Simulation summary

An Ir_{Ti} center in rutile TiO2 (P42/mnm) (total magnetization (μB): 3 for q = +2, 2 for q = +1) was studied in DD-r2SCAN (remark: depends on the cell's size), where its E(+2/+1) - E_VBM equals 1.10 eV and its E_CBM - E(+2/+1) equals 2.38 eV.
Within r2SCAN+rVV10, a bilayer of α-In2Se3-type In2S3 (fourfold side up) on α-In2Se3-type In2S3 (fourfold side down) in AbBcA AcBbA stacking (under -4% biaxial strain, stacking listed bottom to top, anions in uppercase) (remark: not checked against measurements; a layer's own planes slip at some shifts, so it may keep its form only by symmetry) is found to have an energy referenced to the AbBcA BaCcB stacking order of 76.23 meV per unit cell and an interlayer distance between facing atomic planes of 3.723 angstrom.
Mn on Si's site in zinc-blende SiGe (F-43m) (an ordered alloy, charge 0, spin 3/2, about C3v symmetry, nucleus: Ge with 3 Si at 2.37 to 2.40 Å and 1 Mn at 2.51 Å, 2.51 Å from the atom with the most spin, mean of 3 alike) was studied in DD-PBE0 on HSE06 geometries (remark: may be spin-contaminated; sensitive to the k-mesh; the isotropic part lacks core polarization), where its isotropic hyperfine coupling A_iso of the ⁷³Ge nucleus equals 11.9 MHz and its uniaxial part (A∥ − A_iso)/2 of the Ge-73 hyperfine tensor equals 2.96 MHz.
The reaction Ta-O + HBr → Ta-Br + H-O of one molecule with one Ta-O bond in glassy Ta2O5 (reacted configuration for one typical 1.81 Å bond, starting first shell of attacked Ta: 5 O, of departing O: 2 Ta, starting angle at O 141°) was studied in r2SCAN+rVV10 (remark: a learned potential made the glass; other bonds change too; the molecule splits at another bond first; the attacked bond doesn't fully break; the search may have missed a lower form), where its Ta–O distance (attacked atom to leaving atom) equals 2.05 angstrom, its interatomic distance from the attacked Ta center to the Br of the reacting molecule equals 2.64 angstrom, its interatomic distance between the reacting molecule's Br and the migrating H equals 2.42 angstrom and its distance between the leaving O and the transferred H equals 0.98 angstrom.
Within optB86b-vdW on r2SCAN geometries, Pd migration by the interstitial mechanism in Ti2AlC (P63/mmc) (remark: not checked against measurements) is found to have a migration energy in the (001) plane of 0.45 eV, an upper bound on the migration barrier for three-dimensional diffusion of 7.41 eV and a highest saddle-point energy along the Pd diffusion path relative to bulk Pd of 0.27 eV.
Within PBEsol, Ga2O3 (R-3c) (corundum prototype, shear system (0001)[1-100], all other strains free to relax) is found to have a shear stress (true) at 1.4% applied shear strain of 1.10 GPa, a shear stress (true) at 3.5% applied shear strain of 2.68 GPa, a shear stress (true) at 7% applied shear strain of 5.13 GPa, a shear stress (true) at 10.5% applied shear strain of 7.16 GPa, a shear stress (true) at 14% applied shear strain of 8.62 GPa and a shear stress (true) at 17.5% applied shear strain of 9.36 GPa.
the reaction 3/2 Ti(N(CH3)2)2Cl2(g) + 5 Al(C2H5)3(g) → TiAl(s) + 3 Al(N(CH3)2)(C2H5)2(g) + Al(C2H5)2Cl(g) + 1/2 TiCl4(g) + 7/2 C2H4(g) + 7/2 C2H6(g) was studied in ωB97M(2) with measured sublimation enthalpies and rev-vdW-DF2's formation energy of the solid (remark: the same calculation in ωB97M-V missed its lab check), where its reaction enthalpy at 298 K equals 0.17 eV.
The band of the O-H stretch of OH bonded to two Zn (one mode per cell) at the reacting site before the step O-H* + Si(OEt)4 → O-Si(OEt)3* + EtOH on amorphous InGaZnO4 surface model (OH coverage = 6.9 nm⁻²) (cell area 1.2 nm²) was studied in r2SCAN+rVV10 (remark: one small patch, and a learned potential made the glass), where its mean length of the bonds involved in the stretch equals 0.961 angstrom and its longitudinal interatomic force constant (Cartesian IFC) of the bond equals 50.0 eV/Å².
Within r2SCAN+rVV10, a CuInP2Se6 monolayer isostructural with monolayer CuInP2S6 (with -2% strain applied biaxially, initialized polar and then relaxed, upward dipole) (remark: not checked against measurements) is found to have a shortest In–Se interatomic distance for In with 6 neighbours of 2.69 angstrom, a largest In-Se separation within the 6-atom coordination shell of In of 2.82 angstrom and a Cu–Se separation, Cu with coordination 3 of 2.32 angstrom.
BaO in the rock-salt structure with Mg occupying 2 of the 16 Ba sites in the cell (monoclinic Cm, one special quasirandom structure, stress-free, pseudocubic axes a ≤ b ≤ c) was studied in LDA (remark: not checked against measurements), where its unit cell parameter a equals 5.368 angstrom, its b-axis length equals 5.368 angstrom, its lattice constant c equals 5.392 angstrom, its V_cell/Z equals 38.83 Å^3 and its maximum absolute deviation of the lattice angles α, β, γ from 90° equals 0.9 °.
Within r2SCAN, the C_{N}–V_{N} center in β-Si3N4 (on N bonded to 3 Si at 1.74 Å on average and N bonded to 3 Si at 1.74 Å on average, magnetization 1 μB per cell at charge -1 and 0 μB per cell at charge -2, not the lowest-energy form at charge -1) (remark: the pair isn't bound at some charges; such energies were too low in their lab check) is found to have a vertical optical emission energy, conduction band to defect, charge -1 before capture of 1.04 eV, a Franck-Condon photoionization energy for electron release from charge -2 of 2.89 eV, an Eem^vert (h⁺ capture, initial q = -2) of 2.10 eV and a vertical optical ionization energy, hole to the valence band, initial charge state -1 of 3.94 eV.
the vapor-phase conversion of Ti(C2H5)2F2 and Zn(C2H5)2 into Ti(C2H5)3F and Zn(C2H5)F by exchange of ligands was studied in CCSD(T)//ωB97X-D3(BJ) (remark: not checked against measurements), where its reaction enthalpy ΔHr (298 K) equals 111.3 kJ/mol.
Within DLPNO-CCSD(T)/CBS//B3LYP-D4 plus ωB97M-V/SMD solvation, the reaction HF + [SiF3(SiH2BH3)]⁻ → SiF4 + [SiH3(BH3)]⁻ in aqueous solution (solutes in molecular (undissociated) form, 1 M in pure water, implicit solvation only) (remark: checked against only a few measurements; the continuum hydrates HF too weakly; continuum solvation is poor at so high a charge) is found to have a Gibbs free energy of reaction at 25 °C of -110.7 kJ/mol.
Within RPBE on r2SCAN geometries, a primary Te recoil in Sb2Te3 (tetradymite, 3 Sb neighbours, 140 atoms, 0 K, r2SCAN+rVV10 lattice, kick direction [0.09 0.91 -1 0.08], 16° off the nearest bond, impact parameter 0.8 Å at the Sb atom 2.9 Å downstream, one simulation after a 17.2 eV kick) (remark: not checked against measurements) is found to have a highest potential energy of any trajectory frame, referenced to the ideal crystal of 10.13 eV.
electron-impact cracking of ZrF4(AsH3) gas to ZrF4⁺ + AsH3 + 2e⁻ was studied in CCSD(T)//ωB97X-D3(BJ) (remark: not checked against measurements), where its 0 K thermochemical limit for the reaction equals 14.41 eV.
Sc substituting for one Mo atom 2.3 Å beneath the stepped Mo(321) surface was studied in rev-vdW-DF2 (remark: this method missed its lab check on pure metals), where its E_f(Sc_Mo) with respect to solid Sc and Mo equals -0.18 eV and its solute segregation energy (zero at the corresponding site 4.0 Å deep, negative where this site is more stable) equals 0.00 eV.